rVV10 run on C24H16 (P21), at 8 GPa (remark: without LO-TO splitting) finished: top optical phonon = 3223 cm-1
MACE-MPA-0 (machine-learned potential) run on V2MoTiN4 (P-6m2) (remark: without LO-TO splitting) finished: top optical phonon = 580 cm-1
DFT-PBEsol run on SrMg2Cd2 (I4/mmm) (remark: without LO-TO splitting) finished: top optical phonon = 224 cm-1
GFN1-xTB (tight binding) run on 4H-Ge (P63/mmc), +4.5% shear strain between [0001] and [11-20] (remark: without LO-TO splitting) finished: top optical phonon = 231 cm-1; vs measured: unstrained Ge (diamond, Fd-3m): highest zone-centre phonon 300.6 cm⁻¹ (Raman)
MACE-MPA-0+D3(BJ) (machine-learned potential) run on In2Se5 (Cc) (remark: without LO-TO splitting) finished: top optical phonon = 234 cm-1
DFT-PBEsol run on Pb2ZrTiO6 (Pmm2), +1.5% biaxial strain in the (001) plane, other dimensions held (remark: without LO-TO splitting) finished: top optical phonon = 693 cm-1
rev-vdW-DF2 run on C5As4 (R3c) (remark: without LO-TO splitting) finished: top optical phonon = 1337 cm-1
PET-MAD-S 1.6 (machine-learned potential) run on Ag2CdSiS3Te (Cm) (remark: without LO-TO splitting) finished: top optical phonon = 486 cm-1